Simulation summary

* amorphous Ga-Zn mixed oxide with a molar Ga-to-Zn ratio of 1:2, Zn atom (bonded to 5 O; 3.90 Å from the defect) at an O vacancy holding one H (charge +1; as H on metal; the missing O was bonded to 1 Ga and 3 Zn; nearest metals Ga at 1.7 Å, Zn at 2.2 Å, Zn at 2.3 Å, Zn at 2.6 Å and Zn at 3.4 Å): r2SCAN (remark: not checked against measurements; a learned potential made the glass; without the cell's charged background, about 0.2 eV higher per unit of positive charge; with the core hole its sign may differ) Zn 1s BE shift (initial state only) vs. mean Zn BE of the defect-free film 0.02 eV, initial-state contribution to the Zn 1s binding energy shift, referenced to the same atom with no defect present 0.04 eV
* amorphous Ga-Zn mixed oxide with a molar Ga-to-Zn ratio of 1:5, Zn atom (bonded to 4 O; 3.96 Å from the defect) at an O vacancy with one H 2.5 Å away (charge -1; as H on metal; the missing O was bonded to 1 Ga and 3 Zn; the metals nearest to the vacant site are Ga at 1.6 Å, Zn at 1.6 Å, Zn at 1.7 Å, Zn at 2.5 Å and Ga at 3.2 Å): r2SCAN (remark: not checked against measurements; a learned potential made the glass; metals trap two of the electrons, and in HSE06 such forms are almost never as stable as charge +1; without the cell's charged background, about 0.2 eV higher per unit of positive charge; with the core hole its sign may differ) Zn 1s BE shift (initial state only) vs. mean Zn BE of the defect-free film -0.19 eV, initial-state contribution to the Zn 1s binding energy shift, referenced to the same atom with no defect present -0.10 eV
* amorphous In-Zn oxide (In:Zn = 1:5), Zn atom (bonded to 4 O; 3.62 Å from the defect) at an O vacancy (charge +2; the missing O was bonded to 4 Zn; nearest metals Zn at 1.7 Å, Zn at 2.4 Å, Zn at 2.7 Å, Zn at 2.9 Å and In at 3.1 Å): r2SCAN (remark: not checked against measurements; a learned potential made the glass; includes a lasting rearrangement of the glass; without the cell's charged background, about 0.2 eV higher per unit of positive charge; with the core hole its sign may differ) Zn 1s BE shift (initial state only) vs. mean Zn BE of the defect-free film 0.39 eV, initial-state contribution to the Zn 1s binding energy shift, referenced to the same atom with no defect present 0.52 eV
* amorphous In-Zn mixed oxide with a molar In-to-Zn ratio of 1:1, Zn atom (bonded to 4 O; 3.74 Å from the defect) at an O vacancy holding one H (charge -1; as H on metal; the missing O was bonded to 1 In and 2 Zn; nearest metals Zn at 1.7 Å, Zn at 1.9 Å, In at 2.1 Å, Zn at 3.3 Å and Zn at 3.5 Å): r2SCAN (remark: not checked against measurements; a learned potential made the glass; it may ionize in a larger cell; metals trap two of the electrons, and in HSE06 such forms are almost never as stable as charge +1; without the cell's charged background, about 0.2 eV higher per unit of positive charge; with the core hole its sign may differ) Zn 1s BE shift (initial state only) vs. mean Zn BE of the defect-free film 0.06 eV, initial-state contribution to the Zn 1s binding energy shift, referenced to the same atom with no defect present -0.02 eV
* amorphous In-Ga-Zn-O (In:Ga:Zn = 2:1:3), Zn atom (bonded to 4 O; 2.58 Å from the defect) at an O vacancy (charge +2; the missing O was bonded to 2 In and 2 Zn; nearest metals Zn at 1.8 Å, In at 2.6 Å, Zn at 2.6 Å, In at 2.7 Å and In at 3.4 Å): r2SCAN (remark: not checked against measurements; a learned potential made the glass; includes a lasting rearrangement of the glass; without the cell's charged background, about 0.2 eV higher per unit of positive charge; with the core hole its sign may differ) Zn 1s BE shift (initial state only) vs. mean Zn BE of the defect-free film -0.33 eV, initial-state contribution to the Zn 1s binding energy shift, referenced to the same atom with no defect present -0.22 eV
* amorphous Ga-Zn mixed oxide with a molar Ga-to-Zn ratio of 1:1, Zn atom (bonded to 4 O; 3.68 Å from the defect) at an O vacancy (charge +2; the missing O was bonded to 2 Ga and 1 Zn; nearest metals Ga at 1.8 Å, Zn at 2.5 Å, Ga at 2.6 Å, Ga at 2.7 Å and Ga at 3.4 Å): r2SCAN (remark: not checked against measurements; a learned potential made the glass; includes a lasting rearrangement of the glass; without the cell's charged background, about 0.2 eV higher per unit of positive charge; with the core hole its sign may differ) Zn 1s BE shift (initial state only) vs. mean Zn BE of the defect-free film -0.12 eV, initial-state contribution to the Zn 1s binding energy shift, referenced to the same atom with no defect present 0.16 eV